{"formula": "Ru4Al3B2", "sg": "P4/mmm", "case": "Ge replacing Al (GeAl) (next to 2 Al, 4 B and 8 Ru), 1/12 substitution", "xc": "MS-PBEl", "density of states N(E) averaged over approximately E_F ± 0.4 eV [states/eV per atom]": 0.243}
{"formula": "YAuSi", "sg": "P6_3/mmc", "case": "neutral Si monovacancy (VSi), 24-atom simulation cell, with respect to the elemental phases", "xc": "PBEsol", "energy of formation [eV]": 2.05}
{"formula": "(11-20)-oriented LiRuO3 surface", "sg": "R-3c", "case": "5.1 Å thin film", "xc": "r²SCAN", "E_surf [J/m^2]": 1.25}
{"formula": "VNbO4", "sg": "Pmma", "case": "neutral O vacancy (next to 2 Nb and 1 V), 24-atom cell", "xc": "r²SCAN", "average outward movement of the atoms coordinating the defect site [Å]": -0.038, "displacement d_max of the most displaced host atom [Å]": 0.141}
{"formula": "SrHN", "sg": "I4mm", "case": "(110) surface, 15.9 Å film", "xc": "HISS", "theoretical band gap [eV]": 2.33}
{"formula": "Ga2Al2As3Sb", "sg": "P3m1", "case": "Si replacing Al (SiAl) (site 2 of 2), 1/8 substitution", "xc": "r²SCAN", "ΔE_sub [eV]": 1.98}
{"formula": "TaWN", "sg": "P31m", "xc": "optB88-vdW", "density of states N(E) averaged over approximately E_F ± 0.2 eV [states/eV per atom]": 0.489}
{"formula": "ZrRuSi", "sg": "Cc", "case": "neutral Si vacancy (next to 3 Ru and 6 Zr), 36-atom cell, from the pure elements", "xc": "r²SCAN", "energy of formation [eV]": 3.89}
{"formula": "Ta5Mo3", "sg": "C2/m", "case": "Nb replacing Ta (NbTa) (site 3 of 3), 1/15 substitution", "xc": "r²SCAN+SOC", "density of states N(E) averaged over approximately E_F ± 0.4 eV [states/eV per atom]": 0.783}
{"formula": "NiAsO2", "sg": "P1", "case": "neutral Ni monovacancy (VNi) (next to 3 As and 2 O), 32-atom host supercell", "xc": "PBEsol", "remark": "not the ground state; doubtful: the moment doesn't fit the electron count, so bands are partly filled on this k-mesh", "density of states N(E) averaged over approximately E_F ± 0.4 eV [states/eV per atom]": 0.386, "near-E_F spin polarization [%]": -19.87, "total magnetic moment per cell [μB]": 3.87, "highest spin magnetic moment among all atomic sites [μB]": 1.111}
{"formula": "(001)-oriented Cu2Al surface", "sg": "I4_1/amd", "case": "11.1 Å thin film", "xc": "HISS", "work function [eV]": 4.44}
{"formula": "(0001)-oriented Fe2Al surface", "sg": "P-3m1", "case": "12.7 Å thin film", "xc": "LDA", "E_surf [J/m^2]": 3.19}
{"formula": "Cd5Hg3O8", "sg": "P1", "xc": "rev-vdW-DF2", "formation energy per atom [eV per atom]": -0.87}
{"formula": "Hf2Fe7", "sg": "C2/m", "case": "neutral O interstitial, 36-atom cell", "xc": "r²SCAN", "density of states N(E) averaged over approximately E_F ± 0.4 eV [states/eV per atom]": 0.562, "near-E_F spin polarization [%]": -23.49, "total magnetic moment per cell [μB]": 63.03, "highest spin magnetic moment among all atomic sites [μB]": 2.739}
{"formula": "CaCuAl", "sg": "Pnma", "case": "(100) surface, 14.0 Å film", "xc": "PBEsol", "work function [eV]": 3.93}
{"formula": "VIr3", "sg": "P63/mmc", "case": "(0001) surface, 8.6 Å film", "xc": "MS-B86bl", "theoretical band gap [eV]": 0.00}
{"formula": "Ca3Ag3As2P", "sg": "P-62m", "xc": "r²SCAN", "highest zone-center phonon frequency of the computed cell [cm-1]": 242.7, "formation energy referenced to the P-62m phases of CaAgAs and CaAgP [meV atom⁻¹]": 4.361}
{"formula": "Ge2SSe3", "sg": "P-1", "xc": "LDA (VWN)", "density of states N(E) averaged over approximately E_F ± 0.4 eV [states/eV per atom]": 0.432}
{"formula": "(11-20)-oriented MgPbS2 surface", "sg": "R-3m", "case": "7.8 Å thin film", "xc": "PBEsol", "ionisation energy [eV]": 5.11}
{"formula": "(100)-oriented GaAl2PAs2 surface", "sg": "Immm", "case": "7.2 Å thin film", "xc": "LDA", "density of states N(E) averaged over approximately E_F ± 0.2 eV [states/eV per atom]": 0.308}
{"formula": "(110)-oriented FePd8 surface", "sg": "I4/mmm", "case": "11.6 Å thin film", "xc": "BEEF-vdW", "remark": "doubtful: it includes the strain energy of another functional's geometry", "E_surf [J/m^2]": 1.43}
{"formula": "(110)-oriented Fe4Rh5Zn surface", "sg": "P4/mmm", "case": "4.2 Å thin film", "xc": "r²SCAN", "average nearest-neighbor distance ⟨d_NN⟩ [Å]": 2.493, "slab thickness between the outermost nuclei [Å]": 2.328, "shortest interatomic distance d_min [Å]": 2.461}
{"formula": "Ni4SnGeS8", "sg": "F-43m", "xc": "r²SCAN", "average volume per atom [Å3/atom]": 17.4}
{"formula": "MoCu3Se4", "sg": "P-43m", "case": "neutral Se monovacancy (VSe), 32-atom simulation cell, with respect to the elemental phases", "xc": "vdW-DF-cx", "remark": "doubtful: it includes the strain energy of another functional's geometry", "energy of formation [eV]": 2.82}